Q: What does the Bethe-Salpeter equation (on r²SCAN's bands) give for SbF3 (C2/c)?
A: The binding energy of the lowest singlet exciton by the Bethe-Salpeter equation is 0.890 eV, the height of the first bright exciton above the lowest singlet is 0.000 meV, the total oscillator strength of the first bright exciton is 5.64 per nm³, the best-polarised oscillator strength of the first bright exciton is 16.9 per nm³ and the height of the lowest singlet exciton above the lowest triplet is 893.3 meV.